{"formula": "CO2", "sg": "P42/mnm", "xc": "PBE0", "remark": "doubtful: it includes the strain energy of another functional's geometry", "energy relative to the Cc phase [meV per atom]": 1127}